Computed values

## rutile SnO2 in P42/mnm, Tc_Sn defect, charge 0, spin 3/2, about D2h symmetry, nucleus: Sn with 6 O at 2.06 to 2.07 Å, 3.19 Å from the atom with the most spin, mean of 2 alike
DD-PBE0 on HSE06 geometries results
remark: the isotropic part lacks core polarization
isotropic ¹¹⁹Sn hyperfine coupling constant A_iso: -180 MHz
anisotropic ¹¹⁹Sn hyperfine coupling constant b (A∥ = a + 2b): -4.01 MHz

## zinc-blende GaAs in F-43m, As on Ga's site next to C on As's site, charge +1, atom: Ga with 1 C at 2.12 Å and 3 As at 2.50 to 2.52 Å, 2.1 Å from the defect
DFT-r2SCAN results
ground-state partial charge on gallium from Bader analysis: 0.80 e
Δq_Bader(Ga) relative to the pristine bulk: 0.13 e

## gas-phase dissociative electron attachment e⁻ + Ni(OH)(hfac) → Ni(hfac) + OH⁻, hfac: hexafluoroacetylacetonato
ωB97M-V//ωB97X-D3(BJ) results
remark: not checked against measurements
minimum energy thermochemically required for the reaction at 0 K: 1.66 eV

## amorphous multicomponent oxide with In, Ga and Zn cations in a mole ratio of 4:1:1, O atom (neighbours Ga at 1.86 Å (which has 4 O), Zn at 1.96 Å (4 O), In at 2.07 Å (5 O)), defect-free, quenched sample 7, 1 eV broadening, energy scale calibrated to ZnO's measured peak
LAK with a full core hole on r²SCAN geometries results
remark: not checked against measurements; a learned potential made the glass
X-ray absorption cross-section σ at O K-edge peak 1 of 3: 0.83 Mb
O K-edge XANES peak height (absolute cross section, 2nd of 3 peaks): 0.87 Mb
photoabsorption cross-section σ at the 3rd of 3 O K-edge peaks: 0.46 Mb

## Zn2SnO4 (P4122) with Si replacing 12.5% of the Sn atoms, i.e. 1.5×10²¹ Si atoms per cm³, periodic array of neutral dopants, at the undoped r2SCAN lattice, site symmetry 2
DFT-r2SCAN results
remark: not checked against measurements
mean nearest-neighbour distance of silicon: 1.842 Å
min. NN distance of Si: 1.785 Å
largest first-shell Si–neighbor separation: 1.897 Å
displacement Δr of Si relative to the host lattice site: 0.03 Å
average distance from the original host atom to its nearest neighbors before substitution: 2.076 Å

## amorphous In-Ga-Zn oxide (In:Ga:Zn = 2:1:3), In atom (bonded to 4 O; 3.70 Å from the defect) at an O vacancy holding one H (charge -1; as H on metal; the missing O was bonded to 3 In; nearest metals In at 2.1 Å, In at 2.6 Å, In at 2.6 Å, Ga at 2.6 Å and Ga at 3.1 Å)
DFT-r2SCAN results
remark: not checked against measurements; a learned potential made the glass; the structure isn't a minimum in HSE06; it may ionize in a larger cell; metals trap two of the electrons, and in HSE06 such forms are almost never as stable as charge +1; without the cell's charged background, about 0.2 eV higher per unit of positive charge; with the core hole its sign may differ
initial-state In 1s core-level binding energy shift relative to the In average in the defect-free film: 0.05 eV
initial-state In 1s core-level binding energy shift relative to the same atom in the defect-free structure: -0.01 eV

## cubic Y2O3 in Ia-3, N_O-H_i, charge -1, spin 1/2, about C1 symmetry, nucleus: Y with 6 O at 2.24 to 2.39 Å, 3.78 Å from the atom with the most spin
DD-PBE0 on HSE06 geometries results
remark: hardly checked against measurements for such a metal; this charge is never the stable one; the orbital term is left out, and may be large; the isotropic part lacks core polarization
⁸⁹Y isotropic hyperfine coupling constant: -25.8 MHz
anisotropic ⁸⁹Y hyperfine parameter b (A∥ = a + 2b): -2.93 MHz

## CC(O)CHC(CF)O(ads) → CC(O)CHC(C)O(ads) + F(ads) on Al/Cu-terminated η2-CuAl(001) in the b < c < a axis setting
harmonic transition-state theory on RPBE//rev-vdW-DF2 results
remark: the surface itself rearranges
log10 of the rate constant of the forward reaction in s⁻¹ at 200 °C: 12.7
log10 of the rate constant of the forward reaction in s⁻¹ at 300 °C: 12.9
log10 of the rate constant of the forward reaction in s⁻¹ at 400 °C: 13.0
log10(k_rev/s⁻¹) at 300 °C, per site at unit coverages: -6.2

## amorphous In2O3 with an amorphous HfO2 overlayer, O atom (bonded to 4 In at 2.08 to 2.21 Å; 2.0 Å from the defect's centre; 3.8 Å into the amorphous In2O3 from the interface) at an O vacancy (charge +2; 2.6 Å into the amorphous In2O3 from the interface) in a stack
PBEsol ΔSCF on HSE06 geometries results
remark: atoms' shifts narrowly missed their lab check; one small model of the interface; includes a wider rearrangement of the stack
O 1s core-level shift with respect to the mean binding energy in the interior of a-In2O3 without the defect: 0.37 eV
initial-state O 1s CLS vs. the mean line of the defect-free a-In2O3 interior: 0.30 eV
core-hole screening part of the oxygen 1s XPS peak shift from the mean position inside the defect-free amorphous In2O3 layer: 0.07 eV

## surface reaction RhF6(ads) + Zn(ads) → RhF5(ads) + ZnF(ads) on Rh(111) bearing 15.9 preadsorbed Zn per nm², 1.01 nm² cell
rev-vdW-DF2 results
remark: this method missed its lab check on clean surfaces' barriers; it may split as it lands; the barrier may be too low, as DFT didn't follow the whole path; a lower minimum lies just before the saddle; DFT didn't follow the whole path; the top lies below the separated reactants or products
E_TS − E_IS, with the reactants adsorbed separately as the initial state: -0.22 eV

## hydroxylated monoclinic HfO2(001), with 7.6 bridging OH per nm², reaction O-H* + O-Ta(NtBu)(NEt2)2* → (O)2Ta(NtBu)(NEt2)* + HNEt2 (later ligand exchange; following O-H* + Ta(NtBu)(NEt2)3 → O-Ta(NtBu)(NEt2)2* + HNEt2; the grafted Ta is bonded to two O and one OH of the surface), 1.06 nm² cell
r²SCAN+rVV10 results
TS bond length of the new H-N bond: 1.53 Å
TS bond length of the scissile O-H bond: 1.10 Å
TS bond length of the scissile Hf-N bond: 4.96 Å
TS bond length of the scissile Ta-N bond: 2.14 Å
lower limit of the transition-state imaginary vibrational frequency: 560 cm-1

## protonolysis reaction Si(OCH3)2(OH)2(g) + H2O(g) → Si(OCH3)(OH)3(g) + CH3OH(g)
transition-state theory with Eckart tunneling on CCSD(T)//ωB97X-D3(BJ) results
remark: the same calculation in ωB97M-V missed its lab check on rates
log10 rate constant (cm3 molecule-1 s-1, 100 °C, high-P limit): -27.0
log10 rate constant (cm3 molecule-1 s-1, 200 °C, high-P limit): -24.4
log10 rate constant (cm3 molecule-1 s-1, 300 °C, high-P limit): -22.7
log10 rate constant (cm3 molecule-1 s-1, 400 °C, high-P limit): -21.5